{"compound": "Cd4PbS5", "space_group": "R3m", "method": "PBEsol", "harmonic average of the effective mass of holes over crystal directions [m0]": 1.032}
{"compound": "Ga2S2Te", "space_group": "Cc", "method": "r2SCAN", "harmonic average of the effective mass of holes over crystal directions [m0]": 0.671}
{"compound": "O4Zn2Zr", "space_group": "C2/m", "method": "PBEsol", "harmonic average of the effective mass of holes over crystal directions [m0]": 1.133, "isotropic shear modulus μ (Hill approximation) [GPa]": 41.71, "VRH Young's modulus [GPa]": 111.4, "Poisson's ratio (Voigt–Reuss–Hill average)": 0.335, "polycrystalline longitudinal sound velocity [km s⁻¹]": 5.645}
{"compound": "BeCd4SeTe4", "space_group": "R3m", "method": "r2SCAN", "harmonic average of the effective mass of holes over crystal directions [m0]": 0.276}
{"compound": "BiRbTe2", "space_group": "R-3m", "method": "r2SCAN", "remark": "doubtful", "harmonic average of the effective mass of holes over crystal directions [m0]": 0.990}
{"compound": "AgAu5Fr2S4", "space_group": "P-1", "method": "PBEsol", "harmonic average of the effective mass of holes over crystal directions [m0]": 0.434, "isotropic shear modulus μ (Hill approximation) [GPa]": 5.72, "VRH Young's modulus [GPa]": 14.70, "frequency of the highest optical mode at Γ in the computed cell [cm^-1]": 346.9, "Poisson's ratio (Voigt–Reuss–Hill average)": 0.286, "polycrystalline longitudinal sound velocity [km s⁻¹]": 1.563}
{"compound": "Ca2In4OS7", "space_group": "R3m", "method": "r2SCAN", "remark": "doubtful", "harmonic average of the effective mass of holes over crystal directions [m0]": 0.904}
{"compound": "AlCuHg2Te4", "space_group": "I-4", "method": "r2SCAN+D3(BJ)-ATM", "harmonic average of the effective mass of holes over crystal directions [m0]": 0.133}